compound & space group & system & theory & result \\
\hline
Cu2B2S3Se & Pc & - & AM05+U & onset of strong absorption (10 per μm) 3.151 eV; reflectance at 589 nm 27.21 %; refractive index at 589 nm 3.181; extinction coefficient at 589 nm 0.001; refractive index at 193 nm 2.194; extinction coefficient at 193 nm 1.697 \\
rhombohedral Ge$_{3}$Bi$_{2}$Te$_{6}$ & #160 & [11$\bar{2}$0] axis strained uniaxially by +1.5% & BEEF-vdW & density of states within about 0.4 eV of the Fermi level 0.232 states/eV per atom \\
hexagonal Nb$_{3}$AlN$_{2}$ & #194 & -3% isotropic strain within the (0001) plane & LDA & calculated band gap 0.0 eV \\
tetragonal ScZrCoZn & #99 & - & r2SCAN & calculated band gap 0.0 eV \\